Computed values

EuB2O4 (europium(II) metaborate) (space group Pbcn)
functional: r²SCAN+U
average spin moment per Eu atom including induced moments: 6.99 μ_B

Cs2Li2SiS4 (space group P-1)
functional: HSE06
calculated energy band gap: 4.30 eV

Ag2PS3 (silver hexathiohypodiphosphate) (space group P2_1/c)
functional: r2SCAN
energy above the hull (EAH): 0.0 meV atom⁻¹
cohesive energy: 3.27 eV atom⁻¹
ρ_calc: 4.42 g/cc

Ag4 Cl8 Hg1 (space group P-1)
functional: HSE06
calculated energy band gap: 0.72 eV

Cs1 Pu1 S1 Se1 (space group R3m)
functional: r²SCAN+rVV10
m(Pu): 4.77 μ_B
m(Se): -0.07 μ_B
m(S): -0.06 μ_B

Ag1 Sn1 Sr1 (space group P-6m2)
functional: r2SCAN
elastic tensor component C11: 109 GPa
elastic tensor component C12: 34.3 GPa
elastic tensor component C13: 27.8 GPa
elastic tensor component C33: 43.1 GPa
elastic tensor component C44: 26.7 GPa

KCu2OsBr8 (space group P-1)
functional: r²SCAN+U+rVV10
Cu-projected spin moment magnitude from a calculation with spin-orbit coupling: 0.19 μ_B
Os-projected spin moment magnitude from a calculation with spin-orbit coupling: 1.20 μ_B

Fe4 Ni1 Ti5 (space group P4/mmm)
functional: r2SCAN
bulk resistivity times mean free path along the axis where the product is largest: 19.5 ×10⁻¹⁶ Ω m²
spin polarization of the current: 46 %